First-principles data

Compound  Space group  Case  Functional  Volume [Å³ per atom]
Sc2In2P3F3  C2  +3% uniaxial strain along [010]  r2SCAN  20.4